Calculated properties

RPBE//rev-vdW-DF2 gives CHCHCCHCHCHCO_ads on rhodium (100) (remark: the same calculation in rev-vdW-DF2 missed its lab check) a formation energy referenced to gas-phase CH4, H2O and H2 of 8.71 eV.
rev-vdW-DF2//r²SCAN+rVV10 predicts that the removal of one surface atom as WBr4(g) on W(110) + 10.6 Br/nm² (adsorbed on the bare surface) (0.85 nm² cell) (remark: not checked against measurements; an upper bound) has a lowest removal energy found among the sites, with any ligands supplied by the surface of 4.45 eV.
r²SCAN+rVV10 predicts that the reaction Hf-O + H2 → Hf-H + H-O of one molecule with one Hf-O bond in a-Hf2Si2O5N2 (mean over 3 typical bonds) (remark: barely checked against measurements; a learned potential made the glass; probably about 0.2 eV too low, to judge by coupled cluster on molecules; the search is unsure in glasses with a metal; at some sites the attacked bond doesn't fully break) has a relative TS energy ΔETS (w.r.t. the gas-phase reactant and guest-free glass) of 2.03 eV.
r²SCAN with semicore states predicts that an In atom (bonded to 6 O at 2.16 to 2.43 Å) in amorphous 2:1:3 indium-gallium-zinc oxide (defect-free, quenched sample 4) (remark: such values missed their lab check, which had only other elements; a learned potential made the glass) has a nuclear quadrupole interaction constant C_Q(¹¹⁵In) of 240 MHz.
r²SCAN gives a defect pair of N on the P site and interstitial H in cubic indium monophosphide [F-43m, no. 216] (charge 0, C3v symmetry, local vibrational mode: the 2nd highest of 4, a bend or wag of H across its bond to N, 2-fold degenerate) a Δω_harm (H→D at the defect) of -237.8 cm-1, a harmonic H/D frequency ratio with the defect's H replaced by D of 1.372 and an isotopic shift in harmonic frequency on replacing the defect's ¹⁴N with ¹⁵N of -1.2 cm-1.
r²SCAN gives V_O + S near the interface of a-HfO2 on a-SiO2 (0.3 Å into the amorphous HfO2 from interface 1) (remark: one site in one model; the glass itself may hold the carrier; includes a wider rearrangement of the stack; the same calculation in HSE06 missed its lab check) a +2/0 CTL referenced to the VBM of amorphous HfO2 of 0.79 eV.
rev-vdW-DF2 predicts that the SiICH3* → SiCH3* + I* step on ZrSi2(021) with Si termination and axes c < a < b has a dTS(Si-I), breaking bond of 2.91 Å, an imaginary frequency of the transition state (magnitude, rigid slab) of 45 cm-1, a net charge on the adsorbate at the saddle point (Bader partitioning) of -0.36 e and a zero-point energy correction to the forward activation energy of -0.01 eV.
RPBE on rescaled r²SCAN geometries gives cleavage on the (01-12) plane of TiSi2 [P6222] (C40 structure, cut between atomic planes 0.44 Å apart, with 1 Si per cell outermost on one side and 2 Si per cell on the other) (remark: not checked against measurements) a relaxed cleavage energy (sum over both faces, 1×1 cell) of 3.51 J m-2, an ideal work of separation W_sep to create two unrelaxed surfaces of 4.04 J m-2 and a maximum traction under rigid separation (estimated at the r2SCAN peak-traction opening) of 28.2 GPa.
HSE06//r²SCAN+rVV10 predicts that hexagonal 4H-SiC(11-20), initially bare, with Cl adsorbed at 7.5 per nm² (1.07 nm² cell) (remark: r2SCAN+rVV10 missed its lab check on level shifts) has a shift of the vacuum level from the unmodified surface, relative to the potential deep in the slab of 0.66 eV.
r²SCAN predicts that As on N's site next to P on N's site in wurtzite GaN [P63mc] (in its lowest form at each charge) (remark: not checked against measurements) has a lowest principal value of the elastic dipole tensor for q = +1, EF = E_VBM (positive = expansive) of 30.0 eV, an intermediate principal component of the defect elastic dipole in charge state +1, Fermi energy at the valence-band maximum, positive for a defect that expands the host of 41.6 eV and a P_max(q = +1, EF = E_VBM), largest eigenvalue of the elastic dipole tensor (positive = expansion) of 42.0 eV.
r²SCAN on HSE06 geometries gives Zn on Si's site next to interstitial Co in diamond cubic Si [Fd-3m] (charge -1, spin 1, about C3v symmetry, nucleus: Si with 4 Si at 2.35 to 2.36 Å, 4.6 Å from the atom with the most spin, mean of 3 alike) a spin-up minus spin-down electron count in the atom's Voronoi cell of 0.008 electrons.
binary-encounter-Bethe (BEB) theory on G0W0 levels//ωB97X-D3(BJ) gives gaseous CrF2 (name: chromium difluoride) (remark: not checked against measurements) a k_ion (Maxwellian electrons, kBT = 2 eV) of 7.4e-17 m³/s, a k_ion (Maxwellian electrons, kBT = 3 eV) of 7.3e-16 m³/s, a k_ion (Maxwellian electrons, kBT = 5 eV) of 5.6e-15 m³/s and a k_ion (Maxwellian electrons, kBT = 10 eV) of 3.4e-14 m³/s.
r²SCAN gives W on Zn's site with added H near the interface of amorphous Al2O3 on amorphous InGaZn4O7 (0.0 Å into the amorphous Al2O3 from interface 1) (remark: one site in one model; the glass itself may hold the carrier; the passivant doesn't stay bonded at the defect; its depth differs with its charge; the same calculation in HSE06 missed its lab check) a +5/+4 CTL referenced to the VBM of amorphous InGaZn4O7 of 1.14 eV.
r²SCAN ΔSCF gives an In atom (with a share of the trapped electrons; neighbours O at 2.03, 2.14 and 2.19 Å; nearest metal Ga at 2.53 Å; 3.4 Å from the defect) at interstitial H (charge -1; as a hydroxyl; nearest metals Ga at 2.5 Å, Ga at 2.7 Å, In at 2.7 Å, In at 2.7 Å and Zn at 2.8 Å) in amorphous 1:4:1 indium-gallium-zinc oxide (remark: not checked against measurements; a learned potential made the glass; metals trap two of the electrons, and in HSE06 such forms are almost never as stable as charge +1; includes a lasting rearrangement of the glass; without the cell's charged background, about 0.2 eV higher per unit of positive charge) an EB(In 3d) − ⟨EB(In 3d, defect-free film)⟩ of -0.25 eV.
rev-vdW-DF2 predicts that Rh_Si in IrSi(011) (Si termination, depth 4.5 Å) (axes b < a < c) (remark: a whole plane shifted sideways, so it may depend on the slab's size) has a vertical position of Rh above the clean surface's outermost atoms of -4.46 Å, a Rh offset from the lattice site of 0.56 Å, a nearest-neighbor Rh–Ir distance of 2.50 Å, a nearest-neighbor Rh–Si distance of 2.70 Å, a q_Bader(Rh) of 0.01 e and a max. host atom displacement of 0.68 Å.
r²SCAN predicts that a Ga atom (neighbours O at 1.83, 1.87 and 1.95 Å; H at 1.53 Å; nearest metal Zn at 2.78 Å; 1.53 Å from the defect) at an O vacancy with one H 3.1 Å away (charge -1; as H on metal; the missing O was bonded to 1 Ga and 2 Zn; the metals nearest to the vacant site are Zn at 1.6 Å, Ga at 1.6 Å, Zn at 2.2 Å, Zn at 2.6 Å and In at 3.3 Å) in amorphous 2:1:1 indium-gallium-zinc oxide (remark: such values missed their lab check; a learned potential made the glass; the structure isn't a minimum in HSE06; it may ionize in a larger cell; metals trap two of the electrons, and in HSE06 such forms are almost never as stable as charge +1; the sign means little, as η is near 1) has a NQCC C_Q for Ga-71 of 27.8 MHz and an asymmetry ηQ of the quadrupole coupling tensor of 0.97.
r²SCAN+rVV10 on rescaled rev-vdW-DF2 geometries predicts that Sc in place of one Mo atom 0.6 Å below the Si-terminated Mo3Si(110) surface (remark: the same calculation in rev-vdW-DF2 missed its lab check on pure metals) has an E_sub (Sc replacing Mo, solid Sc and Mo as references) of -1.40 eV and an energy of segregation from the corresponding site 4.1 Å deep to this site (negative if favorable) of -1.41 eV.
r²SCAN with a full core hole predicts that an O atom (of a hydroxyl; neighbours In at 2.16 Å (which has 6 O), In at 2.25 Å (5 O); H at 0.981 Å; 0.98 Å from the defect) at interstitial H (charge +1; as a hydroxyl; nearest metals In at 2.6 Å, In at 2.6 Å, In at 2.6 Å, In at 2.8 Å and In at 3.4 Å) in amorphous In-Zn oxide (In:Zn = 5:1) (remark: such values missed their lab check; a learned potential made the glass) has an O K-edge onset energy relative to that of the same atom in the defect-free cell of 2.16 eV and an O K-edge XAS centroid shift vs. the same atom in the defect-free structure of 1.32 eV.
HSE predicts that a defect pair of Hf on the Si site and Zr on the Si site in α-quartz silicon(IV) oxide (charge +1, spin 1/2, about C1 symmetry, nucleus: Si with 4 O at 1.59 to 1.63 Å, 3.53 Å from the atom with the most spin) (remark: the isotropic part lacks core polarization) has an eigenvalue of A(²⁹Si) closest to zero of 2.04 MHz, a ²⁹Si principal hyperfine coupling constant (intermediate in magnitude) of 3.01 MHz and a largest-magnitude principal value of the ²⁹Si hyperfine tensor of 3.36 MHz.
r²SCAN+rVV10 predicts that the reaction B-O + CH3OH → B-OCH3 + H-O of one molecule with one B-O bond in BPSG (Si28B6P4O75 model, Si:B:P = 14:3:2) (at one 1.35 Å bond picked for a low product, with the attacked B bonded to 3 O, and the leaving O to 1 B and 1 Si at an angle of 155° to the bond, before the molecule comes) (remark: the glass is a bond-switching model) has a Bader charge on B at the site of attack of 2.43 e and a Bader charge of the leaving oxygen of -1.63 e.
ωB97X-D3(BJ) predicts that the transition state for the gas-phase ligand-exchange reaction MoO2Cl2 + Ga(CH3)3 → MoO2(CH3)Cl + Ga(CH3)2Cl (singlet path) has an abs(ν_imag) of 109 cm-1, an internuclear distance R(O–Ga) of the additional bond between the two reactant fragments of 2.21 Å, a Mayer bond order (MBO) of the additional O–Ga bond linking the reactants of 0.18 and a sum of Hirshfeld charges on the atoms of the first reactant of 0.06 e.
HSE06 on r²SCAN geometries predicts that Se-substituted GaP (F-43m, 3.12% Se occupancy on the P site, 7.7×10²⁰ cm⁻³) (periodic array of neutral dopants, at the undoped r2SCAN lattice, no spin-orbit coupling) (remark: not checked against measurements) has a doping-induced valence band edge shift (aligned at the host cores) of -0.056 eV, an unfolded spectral weight of the valence band maximum of 99 %, a VBM weight on Se of 1.9 %, a shift of the conduction band minimum on doping, referenced to the host atomic cores of -0.094 eV, a CBM spectral weight of 84 % and a Se-projected weight of the conduction-band edge of 3.9 %.
HSE gives As-site Ga near the Al2O3/GaAs(001) interface with arsenic-terminated GaAs (3.4 Å into the GaAs from interface 2, the lower As-terminated (001) face of GaAs against Al2O3, at a site bonded to 4 Ga, Fermi level at the VBM of GaAs, against α-Ga and grey As) (remark: one site in one model; not converged with the cell's size; a hybrid's energy for a metal is a doubtful reference; not checked against measurements) a formation energy, charge state 0 of 2.03 eV.
RPBE on rescaled r²SCAN geometries gives interstitial Br in hexagonal tantalum(III) nitride [P-62m, no. 189] (Br takes a site of N and pushes that atom out, under 1 bar each of HBr and H2, if no compound forms) (remark: not checked against measurements; the small cell strains the interstitial, raising its energy) a log10 of the equilibrium concentration of dissolved Br in atoms per host atom at 100 °C of -135.0, a log10 of the equilibrium concentration of dissolved Br in atoms per host atom at 400 °C of -77.4 and a log10 of the equilibrium concentration of dissolved Br in atoms per host atom at 800 °C of -50.6.
LDA on r²SCAN+rVV10 geometries gives an orthorhombic (Pca2_1) Hf0.5Zr0.5O2(001) ferroelectric capacitor with Ti-terminated TiN(111) electrodes at zero bias (8 cation planes thick, ordered alloy, rock-salt TiN strained to fit the film, abrupt single-domain model, polarization counted from cubic fluorite, with Sc in place of all the outermost cations and 1/2 O removed for each outermost cation at its top interface, at the bottom electrode) (remark: the same calculation in r2SCAN+rVV10 missed its lab check; a band edge may be pinned at the Fermi level; electrons in the film probably pin an interface's barrier; includes any change in the interface's bonding) a ferroelectric modulation of the electron barrier height (polarisation away from minus towards the electrode) of 0.40 eV.
transition-state theory on r²SCAN+rVV10 predicts that the reaction Si-O + CH3OH → Si-OCH3 + H-O of one molecule with one Si-O bond in methylated silica glass (SiCOH) with equal numbers of methyl groups and Si atoms (simulation cell Si22C22O33H66) (at one 1.62 Å bond picked as typical, with the attacked Si bonded to 3 O and 1 C, and the leaving O to 2 Si at an angle of 132° to the bond) (remark: not checked against measurements; the glass is a bond-switching model; may be several orders of magnitude too high; no tunnelling or back reaction) has a log10 rate coefficient (s⁻¹, molecule already at the bond, 25 °C) of -20.5 and a lg r at 25 °C (reaction frequency r per bond in s⁻¹, gas uptake equilibrated at 1 bar) of -20.6.
GGA-PBEsol gives antipolar HfO2 (orthorhombic, Pbca, No. 61) with cation-site occupancies of 12.5% Gd and 6.25% Si and a compensating O-site vacancy fraction of 3.12% (stress-free, one quasi-random Hf26Gd4Si2O62 cell) (remark: not checked against measurements; the polar phase is strongly distorted) a relative energy (polar Pca2_1 phase = 0) of -1.0 meV per formula unit.
r²SCAN predicts that a defect pair of C on the O site and N on the O site in monoclinic zirconium oxide [P2_1/c, no. 14] (charge +3, on the O site with 3 Zr at 2.05 to 2.16 Å, atom: C with 1 N at 1.18 Å and 2 Zr at 2.45 to 2.49 Å, part of the defect) has a ground-state Bader charge of C of 0.70 e.
LAK on r²SCAN geometries gives a Zn atom (neighbours O at 1.97, 1.99 and 2.08 Å; H at 1.60 Å; nearest metal Zn at 2.88 Å; 1.6 Å from the defect) at an O vacancy holding one H (charge -1; as H on metal; the missing O was bonded to 1 In and 2 Zn; nearest metals Zn at 1.7 Å, Zn at 1.9 Å, In at 2.3 Å, Ga at 3.3 Å and Ga at 3.7 Å) in amorphous 1:2:1 indium-gallium-zinc oxide (remark: such values missed their lab check; a learned potential made the glass; metals trap two of the electrons, and in HSE06 such forms are almost never as stable as charge +1) a ⁶⁷Zn quadrupolar coupling constant C_Q of -21.2 MHz and an asymmetry ηQ of the quadrupole coupling tensor of 0.86.
HSE06 on r²SCAN geometries predicts that cubic SiC (3C, F-43m) with 3.7% of the carbon atoms replaced by indium (1.8×10²¹ cm⁻³) (periodic array of neutral dopants, at the undoped r2SCAN lattice, no spin-orbit coupling) (remark: this method missed its lab check; dopant states pin the Fermi level, so the carrier count is an estimate) has an EF − EV of 2.565 eV.
RPBE on r²SCAN geometries predicts that Sc diffusing by the vacancy mechanism in cubic AlIr [Pm-3m, no. 221] (on Ir's site, paired with a vacancy of Ir) (remark: not checked against measurements; may not be converged with the cell's size) has an Eb(solute–vacancy), with Eb > 0 for attraction of 0.28 eV.
r²SCAN with HSE06 band edges predicts that Cl on the As site in luzonite AlAs4Ga3 [P-43m, no. 215] (an ordered alloy, with the pure elements as reservoirs) (remark: not checked against measurements) has a formation energy (EF = Eg/2) of 0.85 eV and a lowest-formation-energy charge state at midgap of 2 e.